Calculated properties

compound	symmetry	case	functional	harmonic vibrational frequency [cm⁻¹]
2H-WSe2	No. 194	niobium–phosphorus defect pair (Nb_W–P_Se), 2H polytype, at the measured lattice, charge 0, Cs symmetry, local vibrational mode: the 3rd highest of 3, mainly a stretch of W-P	r2SCAN meta-GGA	360